DFT results

## ReNbS$_{3}$Se (space group P3m1)
LDA results
remark: doubtful: it includes the strain energy of another functional's geometry
formation energy: -0.83 eV/atom

## SiO2 (space group P6322)
PBEsol results
formation energy: -2.76 eV/atom
experimental value: SiO2 (low quartz, P3121): formation enthalpy -910.86 kJ/mol (298.15 K, fluorine combustion calorimetry)

## Sn$_{2}$SrSi$_{2}$ (space group P-3m1)
PBEsol results
formation energy: -0.16 eV/atom

## Mg2CdSn5Se8 (space group Pm)
rev-vdW-DF2 results
formation energy: -0.60 eV/atom

## Sc2Ge2S5 (space group P-3m1)
rev-vdW-DF2 results
formation energy: -1.26 eV/atom

## TiGe$_{2}$ (space group Immm)
r2SCAN results
formation energy: -0.23 eV/atom

## BiAlO$_{4}$ (space group P3$_{2}$21)
MACE-MPA-0 (machine-learned potential) results
formation energy: -1.65 eV/atom

## AuSbSe$_{2}$ (space group C2/m)
MACE-MPA-0 (machine-learned potential) results
remark: doubtful: it relaxed to a cell whose proportions differ from the given one's by over 8%
formation energy: -0.07 eV/atom

## AgW (space group Pmma)
SevenNet-l3i5 (machine-learned potential) results
formation energy: 0.69 eV/atom

## HfSi$_{3}$O$_{8}$ (space group C2/m)
PBEsol results
remark: doubtful: it includes the strain energy of another functional's geometry
formation energy: -2.79 eV/atom

## GaAlP$_{2}$ (space group P3m1)
PBEsol results
formation energy: -0.49 eV/atom

## chalcopyrite GaCuSe$_{2}$
PBEsol results
formation energy: -0.46 eV/atom
experimental value: formation enthalpy -316.6 kJ/mol

## GeHf$_{5}$N$_{8}$ (space group I-4)
r2SCAN results
remark: doubtful: it includes the strain energy of another functional's geometry
formation energy: -1.39 eV/atom

## SnP$_{2}$ (space group Pa-3)
MACE-MPA-0 (machine-learned potential) results
formation energy: -0.01 eV/atom

## ZrSnS2Se2 (space group Pm)
PBE+D3(BJ) results
formation energy: -0.93 eV/atom

## fluorite-type MgF$_{2}$
r2SCAN results
formation energy: -3.67 eV/atom
experimental value: MgF2 (P42/mnm): formation enthalpy -1124.2 kJ/mol (298 K)

## SnHf$_{2}$SiO$_{8}$ (space group Imm2)
PBEsol results
formation energy: -2.85 eV/atom

## ZrMg$_{2}$SiO$_{6}$ (space group R3)
MACE-MPA-0 (machine-learned potential) results
formation energy: -2.98 eV/atom

## InAl2P2As (space group P3m1)
r²SCAN+D3(BJ)-ATM results
formation energy: -0.56 eV/atom

## SnMg$_{2}$Se$_{6}$O, two-dimensional (2D) nanosheet
PBEsol+D3(BJ) results
remark: doubtful: it includes the strain energy of another functional's geometry
formation energy: -0.34 eV/atom

## In5Al2P4As3 (space group R3m)
PET-OMat-S (machine-learned potential) results
formation energy: -0.29 eV/atom

## In3GaSe3S (space group P3m1)
PBE+D3(BJ) results
formation energy: -0.52 eV/atom

## NbTa$_{2}$VO$_{8}$ (space group Cmmm)
revPBE results
remark: doubtful: it includes the strain energy of another functional's geometry
formation energy: -2.42 eV/atom

## Ga$_{5}$P$_{3}$As$_{2}$ (space group R3m)
r²SCAN+D4 results
formation energy: -0.49 eV/atom